At the HSE06 on r²SCAN geometries level, a Zn atom (bonded to 5 O; 2.89 Å from the defect) at interstitial H (charge -1; as H on metal; nearest metals Zn at 1.6 Å, Zn at 1.7 Å, Zn at 2.7 Å, Zn at 2.9 Å and Zn at 3.0 Å) in gallium zinc oxide (amorphous, 1 Ga per 5 Zn) (remark: such values missed their lab check; a learned potential made the glass; usually not the lowest form at this charge; includes a lasting rearrangement of the glass; the sign means little, as η is near 1) shows a zinc-67 quadrupolar coupling C_Q of -7.4 MHz.
According to LAK on r²SCAN geometries, a Zn atom (bonded to 4 O; 2.99 Å from the defect) at an O vacancy holding two H (charge 0; as two H on metals; the missing O was bonded to 1 Ga and 3 Zn; nearest metals Ga at 1.8 Å, Zn at 2.1 Å, Zn at 2.2 Å, Zn at 3.1 Å and Zn at 3.2 Å) in gallium zinc oxide (amorphous, 1 Ga per 2 Zn) (remark: such values missed their lab check; a learned potential made the glass; includes a lasting rearrangement of the glass) has a zinc-67 quadrupolar coupling C_Q of 28.7 MHz.
At the HSE06 on r²SCAN geometries level, a Zn atom (bonded to 4 O; 3.55 Å from the defect) at an O vacancy holding one H (charge +1; as H on metal; the missing O was bonded to 3 Ga; nearest metals Ga at 1.8 Å, Ga at 1.8 Å, Ga at 3.3 Å, Ga at 3.4 Å and Ga at 3.4 Å) in non-crystalline In–Ga–Zn oxide with [In]:[Ga]:[Zn] = 1:3:2 (remark: such values missed their lab check; a learned potential made the glass) shows a zinc-67 quadrupolar coupling C_Q of 13.4 MHz.
At the LAK on r²SCAN geometries level, a Zn atom (bonded to 4 O; 3.44 Å from the defect) at interstitial H (charge -1; as H on metal; nearest metals Zn at 1.7 Å, Ga at 1.7 Å, Ga at 2.8 Å, Ga at 3.0 Å and Ga at 3.4 Å) in amorphous Ga-Zn oxide (Ga:Zn = 2:1) (remark: such values missed their lab check; a learned potential made the glass; usually not the lowest form at this charge; the sign means little, as η is near 1) shows a zinc-67 quadrupolar coupling C_Q of 17.9 MHz.
At the r²SCAN with semicore states level, a Zn atom (bonded to 4 O at 1.95 to 2.09 Å) in indium zinc oxide (amorphous, 1 In per 1 Zn) (defect-free, quenched sample 6) (remark: such values missed their lab check; a learned potential made the glass; the sign means little, as η is near 1) shows a zinc-67 quadrupolar coupling C_Q of 22.6 MHz.
According to DFT-r2SCAN, a Zn atom (bonded to 4 O; 3.59 Å from the defect) at an O vacancy (charge +2; the missing O was bonded to 4 In; nearest metals In at 2.3 Å, In at 2.5 Å, In at 2.6 Å, Zn at 3.2 Å and In at 3.4 Å) in non-crystalline In–Ga–Zn oxide with [In]:[Ga]:[Zn] = 4:2:3 (remark: such values missed their lab check; a learned potential made the glass) has a zinc-67 quadrupolar coupling C_Q of -17.8 MHz and an electric field gradient asymmetry parameter of 0.53.
At the LAK on r²SCAN geometries level, a Zn atom (bonded to 4 O; to 5 O without the defect; 3.68 Å from the defect) at an O vacancy (charge +2; the missing O was bonded to 3 In and 1 Zn; nearest metals Zn at 2.1 Å, In at 2.4 Å, In at 2.5 Å, In at 3.0 Å and Zn at 3.7 Å) in indium zinc oxide (amorphous, 2 In per 1 Zn) (remark: such values missed their lab check; a learned potential made the glass; includes a lasting rearrangement of the glass) shows a zinc-67 quadrupolar coupling C_Q of -13.9 MHz.
At the DFT-r2SCAN level, a Zn atom (bonded to 4 O; to 3 O without the defect; 3.62 Å from the defect) at an O vacancy with one H 2.1 Å away (charge -1; as H on metal; the missing O was bonded to 2 In and 2 Zn; the metals nearest to the vacant site are Zn at 1.7 Å, In at 2.0 Å, Zn at 2.3 Å, In at 2.6 Å and Zn at 2.6 Å) in indium zinc oxide (amorphous, 1 In per 3 Zn) (remark: such values missed their lab check; a learned potential made the glass; it may ionize in a larger cell; metals trap two of the electrons, and in HSE06 such forms are almost never as stable as charge +1) shows a zinc-67 quadrupolar coupling C_Q of 36.8 MHz and an electric field gradient asymmetry parameter of 0.34.
At the DFT-r2SCAN level, a Zn atom (bonded to 4 O; 3.72 Å from the defect) at an O vacancy holding one H (charge -1; as H on metal; the missing O was bonded to 3 In and 1 Zn; nearest metals Zn at 2.1 Å, In at 2.3 Å, In at 2.5 Å, In at 2.5 Å and In at 2.8 Å) in a-InGaZnO₄ (low density, 5.53 g/cc) (remark: such values missed their lab check; a learned potential made the glass; it may ionize in a larger cell; metals trap two of the electrons, and in HSE06 such forms are almost never as stable as charge +1) shows a zinc-67 quadrupolar coupling C_Q of -28.0 MHz and an electric field gradient asymmetry parameter of 0.79.
At the DFT-r2SCAN level, a Zn atom (bonded to 3 O and 1 H; to 3 O without the defect; 1.64 Å from the defect) at interstitial H (charge -1; as H on metal; nearest metals Zn at 1.6 Å, Zn at 1.6 Å, Zn at 2.6 Å, Zn at 2.7 Å and Zn at 2.9 Å) in amorphous In-Zn oxide (In:Zn = 1:5) (remark: such values missed their lab check; a learned potential made the glass; the structure isn't a minimum in HSE06; usually not the lowest form at this charge; includes a lasting rearrangement of the glass; the sign means little, as η is near 1) shows a zinc-67 quadrupolar coupling C_Q of -11.5 MHz and an electric field gradient asymmetry parameter of 0.93.
At the DFT-r2SCAN level, a Zn atom (bonded to 4 O; 2.92 Å from the defect) at an O vacancy holding one H (charge +1; as H on metal; the missing O was bonded to 2 Ga and 1 Zn; nearest metals Ga at 1.8 Å, Zn at 2.1 Å, Ga at 2.8 Å, Zn at 2.9 Å and Ga at 3.2 Å) in amorphous Ga-Zn oxide (Ga:Zn = 1:1) (remark: such values missed their lab check; a learned potential made the glass) shows a zinc-67 quadrupolar coupling C_Q of -14.9 MHz and an electric field gradient asymmetry parameter of 0.71.
At the HSE06 on r²SCAN geometries level, a Zn atom (neighbours O at 1.95, 1.96, 1.98 and 1.99 Å; nearest metal Zn at 2.81 Å; 2.31 Å from the defect) at interstitial H (charge +1; as a hydroxyl; nearest metals Zn at 2.3 Å, Zn at 2.4 Å, Zn at 2.6 Å, Zn at 2.6 Å and Zn at 2.6 Å) in indium zinc oxide (amorphous, 1 In per 2 Zn) (remark: such values missed their lab check; a learned potential made the glass) shows a zinc-67 quadrupolar coupling C_Q of 28.7 MHz and an electric field gradient asymmetry parameter of 0.12.
According to HSE06 on r²SCAN geometries, a Zn atom (bonded to 4 O; to 5 O without the defect; 3.29 Å from the defect) at an O vacancy (charge +2; the missing O was bonded to 1 In and 3 Zn; nearest metals Zn at 1.9 Å, Zn at 2.1 Å, In at 2.5 Å, Zn at 2.6 Å and Zn at 3.1 Å) in non-crystalline In–Ga–Zn oxide with [In]:[Ga]:[Zn] = 2:1:3 (remark: such values missed their lab check; a learned potential made the glass) has a zinc-67 quadrupolar coupling C_Q of -26.3 MHz.
At the HSE06 on r²SCAN geometries level, a Zn atom (bonded to 4 O; 3.10 Å from the defect) at an O vacancy holding one H (charge +1; as H on metal; the missing O was bonded to 1 In, 1 Ga and 1 Zn; nearest metals Ga at 2.1 Å, Zn at 2.1 Å, In at 2.7 Å, Ga at 2.7 Å and Zn at 3.1 Å) in non-crystalline In–Ga–Zn oxide with [In]:[Ga]:[Zn] = 1:4:1 (remark: such values missed their lab check; a learned potential made the glass) shows a zinc-67 quadrupolar coupling C_Q of -11.4 MHz.
According to LAK on r²SCAN geometries, a Zn atom (bonded to 4 O; 3.49 Å from the defect) at an O vacancy holding one H (charge +1; as H on metal; the missing O was bonded to 1 In, 1 Ga and 1 Zn; nearest metals Ga at 1.7 Å, Zn at 1.8 Å, In at 2.3 Å, Zn at 3.4 Å and In at 3.5 Å) in amorphous In-Ga-Zn oxide (In:Ga:Zn = 5:1:3) (remark: such values missed their lab check; a learned potential made the glass) has a zinc-67 quadrupolar coupling C_Q of -22.9 MHz.
According to r²SCAN with semicore states, a Zn atom (bonded to 4 O at 1.92 to 2.11 Å) in amorphous In-Ga-Zn oxide (In:Ga:Zn = 2:3:1) (defect-free, quenched sample 8) (remark: such values missed their lab check; a learned potential made the glass) has a zinc-67 quadrupolar coupling C_Q of -25.0 MHz.